DFT results

NbSi$_5$C$_3$Ge$_3$ in P3m1, No. 156 was studied in PET-OMAD-S (machine-learned potential) (remark: without LO-TO splitting), where its top optical phonon equals 751 cm⁻¹. Within GGA-PBE, CaZn3Se4 in Amm2 is found to have a lowest optical phonon at the zone centre (negative if imaginary) of 16.60 cm⁻¹. Within GGA-PBEsol, PbAl$_2$ZrO$_6$ in P4/mmm, No. 123 is found to have a bulk modulus of 206 GPa. PtFe$_5$ in P$\bar{3}$m1, No. 164 (lattice parameters set to PtCu$_5$ values) was studied in GGA-PBE, where its calculated band gap equals 0.00 eV.